Simulation summary

Cu substituting for Pd (6-fold site) in Pd2TlSe3 (P-3m1) (1/12 substitution) was studied in hybrid DFT (HSE06) (remark: doubtful), where its calculated gap between filled and empty levels equals 0.000 eV.
Within AM05, a neutral O vacancy defect (next to 1 Cd and 5 Mg) in Mg3Cd4ZnO8 (Pmm2) (supercell of 32 atoms) is found to have a calculated gap between filled and empty levels of 0.081 eV.